First-principles data

According to HISS, P on Si's site with added H near the interface of HfO2/SiO2 on Si0.75Ge0.25(001) strained to Si (3.1 Å from interface 1 into the Si₀.₇₅Ge₀.₂₅, whose upper (001) face abuts SiO₂) (remark: one site in one model; a metastable level in HSE06; the passivant doesn't stay bonded at the defect; its depth differs with its charge; the same calculation in HSE06 missed its lab check) has a +2/+1 trap level above the Si₀.₇₅Ge₀.₂₅ valence band edge of 0.28 eV.

At the HISS level, an O vacancy with added F near the interface of SiO2 on Si0.75Ge0.25(001) strained to Si (1.8 Å into the amorphous SiO2 from interface 1) (remark: one site in one model; the same calculation in HSE06 missed its lab check) shows a 0/-1 trap level above the Si₀.₇₅Ge₀.₂₅ valence band edge of 1.09 eV.

According to TASK, a Si vacancy near the interface of coherently strained Si₀.₇₅Ge₀.₂₅ on a Si(001) substrate (Si side of interface 1, 3.4 Å in, site bound to 4 Si) (remark: one site in one model; one charge is only metastable; a nearby site is lower; a lower state of another sort isn't counted; the same calculation in HSE06 missed its lab check) has a +1/0 trap level above the Si₀.₇₅Ge₀.₂₅ valence band edge of -0.24 eV.